Compound	Space group	System	Theory	Remark	Result	expt.
Pb2Sn2S3Se	Cm	-	SevenNet-l3i5 (machine-learned potential)	-	polycrystalline shear modulus in the Voigt-Reuss-Hill approximation 10.53 GPa; polycrystalline Young's modulus (Hill) 28.80 GPa; νH 0.367; longitudinal sound velocity vl (polycrystalline) 2.801 km s⁻¹; vt (polycrystal) 1.284 km s⁻¹; Debye temperature (elastic) 143.8 K	-
In3Li	Pm-3m	-	PW91	-	polycrystalline shear modulus in the Voigt-Reuss-Hill approximation 8.83 GPa; polycrystalline Young's modulus (Hill) 24.16 GPa; elastic stiffness coefficient c11 44.17 GPa; elastic stiffness coefficient c12 23.83 GPa; elastic stiffness coefficient c44 8.03 GPa; νH 0.368	-
HfSi5N8	R-3m	-	MACE-MPA-0+D3(BJ) (machine-learned potential)	-	polycrystalline shear modulus in the Voigt-Reuss-Hill approximation 216.5 GPa; polycrystalline Young's modulus (Hill) 518.0 GPa; elastic stiffness coefficient c11 591.6 GPa; elastic stiffness coefficient c12 139.0 GPa; elastic stiffness coefficient c13 120.4 GPa; elastic stiffness coefficient c33 615.1 GPa	-
Y3NbO7	Cmmm	-	SevenNet-0 (machine-learned potential)	-	polycrystalline shear modulus in the Voigt-Reuss-Hill approximation 73.57 GPa; polycrystalline Young's modulus (Hill) 189.7 GPa; νH 0.289; longitudinal sound velocity vl (polycrystalline) 6.964 km s⁻¹; vt (polycrystal) 3.792 km s⁻¹; Debye temperature (elastic) 523.6 K	Y3NbO7 (Fm-3m): Young's modulus 236 GPa
GaAl2As3	Imm2	-	GFN1-xTB (tight binding)	-	polycrystalline shear modulus in the Voigt-Reuss-Hill approximation 28.64 GPa; polycrystalline Young's modulus (Hill) 74.60 GPa	-
Ba2Sb	Pnma	-	PET-OMAD-S (machine-learned potential)	-	polycrystalline shear modulus in the Voigt-Reuss-Hill approximation 12.27 GPa; polycrystalline Young's modulus (Hill) 31.39 GPa; νH 0.280; longitudinal sound velocity vl (polycrystalline) 2.709 km s⁻¹; vt (polycrystal) 1.498 km s⁻¹; Debye temperature (elastic) 145.1 K	-
GaAlCo2	Fm-3m	fixed Co2MnGa cell	PET-OMat-S (machine-learned potential)	-	polycrystalline shear modulus in the Voigt-Reuss-Hill approximation 85.79 GPa; polycrystalline Young's modulus (Hill) 224.0 GPa; elastic stiffness coefficient c11 251.0 GPa; elastic stiffness coefficient c12 162.7 GPa; elastic stiffness coefficient c44 133.6 GPa; νH 0.306	-
HfAlN2F	P-6m2	-	PET-MAD-S 1.6 (machine-learned potential)	-	polycrystalline shear modulus in the Voigt-Reuss-Hill approximation 69.84 GPa; polycrystalline Young's modulus (Hill) 186.8 GPa; elastic stiffness coefficient c11 283.7 GPa; elastic stiffness coefficient c12 173.8 GPa; elastic stiffness coefficient c13 50.02 GPa; elastic stiffness coefficient c33 646.6 GPa	-
SnGeSiTe6	Cc	-	SevenNet-0 (machine-learned potential)	doubtful: it relaxed to a cell whose proportions differ from the given one's by over 8%	polycrystalline shear modulus in the Voigt-Reuss-Hill approximation 4.40 GPa; polycrystalline Young's modulus (Hill) 11.04 GPa; νH 0.255; longitudinal sound velocity vl (polycrystalline) 1.658 km s⁻¹; vt (polycrystal) 0.951 km s⁻¹; Debye temperature (elastic) 94.07 K	-
Al2CuCo	P4/mmm	-	MACE-MPA-0 (machine-learned potential)	-	polycrystalline shear modulus in the Voigt-Reuss-Hill approximation 70.94 GPa; polycrystalline Young's modulus (Hill) 184.9 GPa; elastic stiffness coefficient c11 219.6 GPa; elastic stiffness coefficient c12 124.4 GPa; elastic stiffness coefficient c13 131.0 GPa; elastic stiffness coefficient c33 199.1 GPa	-
ZrAl2MgO6	P4/mmm	-	PBEsol	-	polycrystalline shear modulus in the Voigt-Reuss-Hill approximation 121.9 GPa; polycrystalline Young's modulus (Hill) 306.9 GPa; elastic stiffness coefficient c11 423.0 GPa; elastic stiffness coefficient c12 105.6 GPa; elastic stiffness coefficient c13 118.4 GPa	-
GaAlP2	P-4m2	-	SevenNet-l3i5 (machine-learned potential)	-	polycrystalline shear modulus in the Voigt-Reuss-Hill approximation 40.65 GPa; polycrystalline Young's modulus (Hill) 104.3 GPa; elastic stiffness coefficient c11 143.5 GPa; elastic stiffness coefficient c12 33.71 GPa; elastic stiffness coefficient c13 62.53 GPa; elastic stiffness coefficient c33 114.9 GPa	-
cubic diamond (C)	-	-	PBE	-	polycrystalline shear modulus in the Voigt-Reuss-Hill approximation 520.7 GPa; polycrystalline Young's modulus (Hill) 1113 GPa; elastic stiffness coefficient c11 1053 GPa; elastic stiffness coefficient c12 119.0 GPa; elastic stiffness coefficient c44 560.0 GPa	shear modulus 536 GPa (diamond, isotropic-solid value), Young's modulus 1200 GPa (diamond, 298 K), C11 1076 GPa (diamond, single crystal, 298 K, adiabatic), C12 125 GPa (diamond, single crystal, 298 K, adiabatic), C44 578 GPa (diamond, single crystal, 298 K, adiabatic)
SnCs2F6	Fm-3m	-	LDA	-	polycrystalline shear modulus in the Voigt-Reuss-Hill approximation 7.65 GPa; polycrystalline Young's modulus (Hill) 20.77 GPa; elastic stiffness coefficient c44 7.99 GPa; vt (polycrystal) 1.242 km s⁻¹; Debye temperature (elastic) 157.2 K	-
diamond cubic Si	Fd-3m	-	MACE-MPA-0 (machine-learned potential)	-	polycrystalline shear modulus in the Voigt-Reuss-Hill approximation 49.19 GPa; polycrystalline Young's modulus (Hill) 124.0 GPa; elastic stiffness coefficient c11 127.3 GPa; elastic stiffness coefficient c12 65.87 GPa; elastic stiffness coefficient c44 67.41 GPa; νH 0.261	shear modulus 64.1 GPa, Young's modulus 162 GPa, C11 165.64 GPa (single crystal, 298 K, pure, ultrasonic), C12 64 GPa (single crystal, 300 K), C44 79.6 GPa (single crystal, 298 K, adiabatic), Poisson's ratio 0.23 (polycrystal)
Al2LuYO6	P-3m1	-	MACE-MPA-0+D3(BJ) (machine-learned potential)	-	polycrystalline shear modulus in the Voigt-Reuss-Hill approximation 86.03 GPa; polycrystalline Young's modulus (Hill) 222.2 GPa; elastic stiffness coefficient c11 246.0 GPa; elastic stiffness coefficient c12 121.2 GPa; elastic stiffness coefficient c13 148.4 GPa; elastic stiffness coefficient c33 285.8 GPa	-
TaP	I4_1md	-	optB88-vdW	-	polycrystalline shear modulus in the Voigt-Reuss-Hill approximation 116.5 GPa; polycrystalline Young's modulus (Hill) 292.9 GPa; relative energy E_rel vs. the WC-type polymorph -0.840 meV per atom; νH 0.257; longitudinal sound velocity vl (polycrystalline) 5.688 km s⁻¹; vt (polycrystal) 3.253 km s⁻¹	-
Ba2SrTi3O9	Amm2	-	rigid-ion Morse (force field)	doubtful	polycrystalline shear modulus in the Voigt-Reuss-Hill approximation 89.32 GPa; polycrystalline Young's modulus (Hill) 226.9 GPa; νH 0.270; longitudinal sound velocity vl (polycrystalline) 7.040 km s⁻¹; vt (polycrystal) 3.951 km s⁻¹; Debye temperature (elastic) 563.0 K	-
Ni5Pt2Fe3	C2/m	-	PET-OMat-S (machine-learned potential)	-	polycrystalline shear modulus in the Voigt-Reuss-Hill approximation 110.7 GPa; polycrystalline Young's modulus (Hill) 290.6 GPa; νH 0.313; longitudinal sound velocity vl (polycrystalline) 5.794 km s⁻¹; vt (polycrystal) 3.022 km s⁻¹; Debye temperature (elastic) 443.9 K	-
W3Ti2CN4	P3m1	-	PET-MAD-S 1.6 (machine-learned potential)	-	polycrystalline shear modulus in the Voigt-Reuss-Hill approximation 181.7 GPa; polycrystalline Young's modulus (Hill) 446.4 GPa; elastic stiffness coefficient c11 497.2 GPa; elastic stiffness coefficient c12 149.8 GPa; elastic stiffness coefficient c13 133.6 GPa; elastic stiffness coefficient c33 652.3 GPa	-
FePd3	Pm-3m	fixed Ni3Fe cell	EAM (force field)	-	polycrystalline shear modulus in the Voigt-Reuss-Hill approximation 97.69 GPa; polycrystalline Young's modulus (Hill) 275.2 GPa; elastic stiffness coefficient c11 547.9 GPa; elastic stiffness coefficient c12 477.0 GPa; elastic stiffness coefficient c44 187.1 GPa; νH 0.408	-
MoTi4C5	R-3m	-	PET-MAD-S 1.6 (machine-learned potential)	-	polycrystalline shear modulus in the Voigt-Reuss-Hill approximation 167.9 GPa; polycrystalline Young's modulus (Hill) 411.5 GPa; elastic stiffness coefficient c11 467.7 GPa; elastic stiffness coefficient c12 135.3 GPa; elastic stiffness coefficient c13 149.6 GPa; elastic stiffness coefficient c33 442.4 GPa	-
WHfCSi	R3m	-	PET-OMAD-S (machine-learned potential)	doubtful: it relaxed to a cell whose proportions differ from the given one's by over 8%	polycrystalline shear modulus in the Voigt-Reuss-Hill approximation 23.93 GPa; polycrystalline Young's modulus (Hill) 68.83 GPa; elastic stiffness coefficient c11 257.0 GPa; elastic stiffness coefficient c12 131.8 GPa; elastic stiffness coefficient c13 153.2 GPa; elastic stiffness coefficient c33 286.2 GPa	-
LiInTe2	Imma	-	MACE-MPA-0 (machine-learned potential)	-	polycrystalline shear modulus in the Voigt-Reuss-Hill approximation 14.18 GPa; polycrystalline Young's modulus (Hill) 36.57 GPa; maximum zone-centre vibrational frequency of the computational cell 207.4 cm-1; energy per atom referenced to the R-3m atomic arrangement 23.15 meV per atom; νH 0.289; longitudinal sound velocity vl (polycrystalline) 2.924 km s⁻¹	-